Calculated properties

ZB gallium arsenide, W_{Ga}, M_tot = 2 μ_B at q = +1, M_tot = 1 μ_B at q = 0 | HSE06 (remark: the spin is unsure; such energies were too low in their lab check) | photon energy of vertical emission on electron capture at charge +1, if radiative: 0.36 eV | vertical photoionization energy for electron emission from charge state 0: 0.50 eV | Eem^vert (h⁺ capture, initial q = 0): 0.85 eV | vertical absorption energy for exciting a valence band electron to the defect at charge +1: 0.99 eV
m-zirconia, Pt_{Zr}, M_tot = 1 μ_B at q = -3, M_tot = 0 μ_B at q = -4, metastable state at q = -3 | DD-r2SCAN (remark: it has rearranged away from the named sites; one charge is never the lowest (negative U); the host also self-traps holes; such values missed their lab check) | Eem^vert (h⁺ capture, initial q = -4): 2.75 eV | vertical absorption energy for exciting a valence band electron to the defect at charge -3: 5.54 eV
monoclinic HfO2 (P21/c), interstitial W, net spin 0 μB at charge 0 and 1 μB at charge -1 | HSE06 (remark: the spin is unsure; a lower electronic state was found; the host also self-traps holes; such energies were too low in their lab check) | Eem^vert (h⁺ capture, initial q = -1): 4.03 eV
4H-silicon carbide, V_{C}-P_{Si} associate, kk configuration on the C and Si sublattices, M = 0 μ_B (q = +1) and 1 μ_B (q = 0), metastable structure at q = +1 | HISS (remark: such values missed their lab check) | photon energy of vertical emission on electron capture at charge +1, if radiative: 0.71 eV | vertical photoionization energy for electron emission from charge state 0: 1.88 eV | Eem^vert (h⁺ capture, initial q = 0): 1.80 eV | vertical absorption energy for exciting a valence band electron to the defect at charge +1: 2.97 eV
β-silicon nitride, Si_{N}-Mg_{Si} associate, 3-fold Si-coordinated N site, mean distance 1.74 Å, total magnetic moment 0 μB for q = -1 and 1 μB for q = -2, metastable configuration for q = -1 | HSE06 (remark: such energies were too low in their lab check) | photon energy of vertical emission on electron capture at charge -1, if radiative: 0.36 eV | vertical photoionization energy for electron emission from charge state -2: 2.98 eV | Eem^vert (h⁺ capture, initial q = -2): 2.78 eV | vertical absorption energy for exciting a valence band electron to the defect at charge -1: 5.41 eV